Relaxed structures from a DFT study of NH2 adsorbed on bare Ru(10-10)

They can include metastable forms and reference structures, such as a clean host or a free molecule. Learned potentials proposed many of the starting structures, and made any amorphous part.

A slab (H2NRu64), relaxed in r2SCAN+rVV10 with the first 32 atoms held:
67
Lattice="10.788 0 0 -5.394 8.5036 0 0 0 25" pbc="T T F"
Ru 0 1.063 5
Ru 2.697 1.063 5
Ru 5.394 1.063 5
Ru 8.091 1.063 5
Ru -2.697 5.315 5
Ru 0 5.315 5
Ru 2.697 5.315 5
Ru 5.394 5.315 5
Ru -1.349 3.189 5.779
Ru 1.349 3.189 5.779
Ru 4.045 3.189 5.779
Ru 6.743 3.189 5.779
Ru -4.045 7.441 5.779
Ru -1.349 7.441 5.779
Ru 1.349 7.441 5.779
Ru 4.045 7.441 5.779
Ru 1.349 1.063 7.336
Ru 4.045 1.063 7.336
Ru 6.743 1.063 7.336
Ru 9.44 1.063 7.336
Ru -1.349 5.315 7.336
Ru 1.349 5.315 7.336
Ru 4.045 5.315 7.336
Ru 6.743 5.315 7.336
Ru 0 3.189 8.114
Ru 2.697 3.189 8.114
Ru 5.394 3.189 8.114
Ru 8.091 3.189 8.114
Ru -2.697 7.441 8.114
Ru 0 7.441 8.114
Ru 2.697 7.441 8.114
Ru 5.394 7.441 8.114
Ru 0.003 1.052 9.703
Ru 2.697 1.065 9.705
Ru 5.394 1.065 9.705
Ru 8.088 1.053 9.703
Ru -2.698 5.314 9.705
Ru 0.001 5.314 9.705
Ru 2.695 5.326 9.703
Ru 5.396 5.326 9.703
Ru -4.028 7.441 10.449
Ru 1.331 7.441 10.449
Ru -1.348 3.19 10.466
Ru 1.349 3.189 10.474
Ru 4.046 3.188 10.466
Ru 6.742 3.189 10.474
Ru -1.349 7.44 10.478
Ru 4.046 7.441 10.482
Ru 1.339 1.037 12.018
Ru 6.752 1.037 12.018
Ru 4.046 1.063 12.018
Ru 9.44 1.087 12.001
Ru -1.349 5.315 12.018
Ru 1.359 5.34 12.018
Ru 4.045 5.292 12.001
Ru 6.732 5.34 12.018
Ru 0.005 3.19 12.676
Ru 2.693 3.191 12.676
Ru 5.399 3.19 12.676
Ru 8.087 3.19 12.676
Ru -2.676 7.442 12.7
Ru -0.021 7.442 12.7
Ru 2.746 7.443 12.763
Ru 5.345 7.442 12.763
N 4.046 7.444 14.401
H 4.045 6.618 14.989
H 4.046 8.278 14.977

A slab (H2NRu64), relaxed in rev-vdW-DF2 with the first 32 atoms held:
67
Lattice="10.8452 0 0 -5.4226 8.5487 0 0 0 25.1325" pbc="T T F"
Ru 0 1.069 5.027
Ru 2.711 1.069 5.027
Ru 5.423 1.069 5.027
Ru 8.134 1.069 5.027
Ru -2.711 5.343 5.027
Ru 0 5.343 5.027
Ru 2.711 5.343 5.027
Ru 5.423 5.343 5.027
Ru -1.356 3.206 5.81
Ru 1.356 3.206 5.81
Ru 4.066 3.206 5.81
Ru 6.779 3.206 5.81
Ru -4.066 7.48 5.81
Ru -1.356 7.48 5.81
Ru 1.356 7.48 5.81
Ru 4.066 7.48 5.81
Ru 1.356 1.069 7.375
Ru 4.066 1.069 7.375
Ru 6.779 1.069 7.375
Ru 9.49 1.069 7.375
Ru -1.356 5.343 7.375
Ru 1.356 5.343 7.375
Ru 4.066 5.343 7.375
Ru 6.779 5.343 7.375
Ru 0 3.206 8.157
Ru 2.711 3.206 8.157
Ru 5.423 3.206 8.157
Ru 8.134 3.206 8.157
Ru -2.711 7.48 8.157
Ru 0 7.48 8.157
Ru 2.711 7.48 8.157
Ru 5.423 7.48 8.157
Ru 2.709 1.079 9.749
Ru 5.425 1.079 9.749
Ru 2.709 5.333 9.749
Ru 5.425 5.333 9.749
Ru 0.001 1.068 9.752
Ru 8.133 1.068 9.752
Ru -2.713 5.344 9.752
Ru 0.001 5.344 9.752
Ru -1.355 3.206 10.528
Ru 1.34 3.206 10.503
Ru 4.067 3.206 10.533
Ru 6.794 3.206 10.503
Ru -4.067 7.48 10.523
Ru -1.355 7.478 10.515
Ru 1.356 7.48 10.523
Ru 4.067 7.482 10.515
Ru 4.067 1.044 12.06
Ru 1.365 1.093 12.077
Ru 6.769 1.093 12.077
Ru 9.49 1.068 12.077
Ru -1.355 5.344 12.077
Ru 1.365 5.319 12.077
Ru 6.769 5.319 12.077
Ru 4.066 5.367 12.06
Ru -2.716 7.48 12.743
Ru 0.005 7.48 12.742
Ru 2.706 7.48 12.742
Ru 5.428 7.48 12.742
Ru -0.021 3.206 12.764
Ru 2.76 3.206 12.825
Ru 5.374 3.206 12.825
Ru 8.155 3.206 12.764
N 4.066 3.205 14.466
H 4.067 2.368 15.054
H 4.066 4.042 15.054

A slab (H2NRu64), relaxed in vdW-DF2 with the first 32 atoms held:
67
Lattice="11.1785 0 0 -5.5893 8.8114 0 0 0 25.905" pbc="T T F"
Ru 0 1.101 5.181
Ru 2.795 1.101 5.181
Ru 5.589 1.101 5.181
Ru 8.384 1.101 5.181
Ru -2.795 5.507 5.181
Ru 0 5.507 5.181
Ru 2.795 5.507 5.181
Ru 5.589 5.507 5.181
Ru -1.398 3.304 5.988
Ru 1.398 3.304 5.988
Ru 4.191 3.304 5.988
Ru 6.987 3.304 5.988
Ru -4.191 7.71 5.988
Ru -1.398 7.71 5.988
Ru 1.398 7.71 5.988
Ru 4.191 7.71 5.988
Ru 1.398 1.101 7.602
Ru 4.191 1.101 7.602
Ru 6.987 1.101 7.602
Ru 9.782 1.101 7.602
Ru -1.398 5.507 7.602
Ru 1.398 5.507 7.602
Ru 4.191 5.507 7.602
Ru 6.987 5.507 7.602
Ru 0 3.304 8.408
Ru 2.795 3.304 8.408
Ru 5.589 3.304 8.408
Ru 8.384 3.304 8.408
Ru -2.795 7.71 8.408
Ru 0 7.71 8.408
Ru 2.795 7.71 8.408
Ru 5.589 7.71 8.408
Ru 0.001 1.102 10.052
Ru 2.792 1.113 10.05
Ru 5.592 1.113 10.05
Ru 8.383 1.102 10.053
Ru -2.796 5.507 10.052
Ru 0.002 5.507 10.052
Ru 2.792 5.496 10.051
Ru 5.592 5.496 10.05
Ru 1.382 3.304 10.824
Ru 7.002 3.304 10.824
Ru -4.192 7.71 10.846
Ru -1.397 7.707 10.835
Ru 1.397 7.71 10.846
Ru 4.192 7.713 10.835
Ru -1.397 3.305 10.851
Ru 4.192 3.304 10.858
Ru 4.192 1.072 12.435
Ru 4.192 5.536 12.436
Ru 1.407 1.131 12.457
Ru 6.977 1.131 12.457
Ru 9.781 1.101 12.458
Ru -1.397 5.508 12.458
Ru 1.407 5.478 12.457
Ru 6.977 5.478 12.457
Ru -2.801 7.71 13.13
Ru 0.007 7.71 13.13
Ru 2.788 7.71 13.13
Ru 5.596 7.71 13.13
Ru -0.022 3.304 13.156
Ru 2.84 3.304 13.231
Ru 5.544 3.304 13.231
Ru 8.406 3.304 13.156
N 4.192 3.295 14.909
H 4.191 2.463 15.494
H 4.192 4.12 15.504

A slab (H2NRu64), relaxed in RPBE with the first 32 atoms held:
67
Lattice="10.939 0 0 -5.4695 8.6226 0 0 0 25.35" pbc="T T F"
Ru 0 1.078 5.07
Ru 2.735 1.078 5.07
Ru 5.47 1.078 5.07
Ru 8.204 1.078 5.07
Ru -2.735 5.389 5.07
Ru 0 5.389 5.07
Ru 2.735 5.389 5.07
Ru 5.47 5.389 5.07
Ru -1.368 3.234 5.86
Ru 1.368 3.234 5.86
Ru 4.102 3.234 5.86
Ru 6.837 3.234 5.86
Ru -4.102 7.545 5.86
Ru -1.368 7.545 5.86
Ru 1.368 7.545 5.86
Ru 4.102 7.545 5.86
Ru 1.368 1.078 7.439
Ru 4.102 1.078 7.439
Ru 6.837 1.078 7.439
Ru 9.572 1.078 7.439
Ru -1.368 5.389 7.439
Ru 1.368 5.389 7.439
Ru 4.102 5.389 7.439
Ru 6.837 5.389 7.439
Ru 0 3.234 8.228
Ru 2.735 3.234 8.228
Ru 5.47 3.234 8.228
Ru 8.204 3.234 8.228
Ru -2.735 7.545 8.228
Ru 0 7.545 8.228
Ru 2.735 7.545 8.228
Ru 5.47 7.545 8.228
Ru 0.002 1.078 9.838
Ru 2.732 1.089 9.835
Ru 5.472 1.089 9.835
Ru 8.202 1.078 9.838
Ru -2.737 5.39 9.838
Ru 0.002 5.39 9.838
Ru 2.732 5.379 9.835
Ru 5.472 5.379 9.835
Ru -1.367 3.234 10.621
Ru 1.352 3.234 10.596
Ru 4.103 3.234 10.626
Ru 6.852 3.234 10.596
Ru -4.102 7.545 10.616
Ru -1.367 7.543 10.608
Ru 1.367 7.545 10.616
Ru 4.103 7.547 10.608
Ru 1.377 1.104 12.182
Ru 4.103 1.054 12.163
Ru 6.827 1.104 12.182
Ru 9.572 1.078 12.182
Ru -1.367 5.39 12.182
Ru 1.377 5.363 12.182
Ru 4.102 5.413 12.163
Ru 6.827 5.363 12.182
Ru -2.739 7.545 12.846
Ru 0.004 7.545 12.845
Ru 2.73 7.545 12.846
Ru 5.474 7.545 12.846
Ru -0.024 3.234 12.871
Ru 2.79 3.234 12.939
Ru 5.414 3.234 12.939
Ru 8.228 3.234 12.871
N 4.102 3.234 14.601
H 4.103 2.401 15.191
H 4.102 4.067 15.19
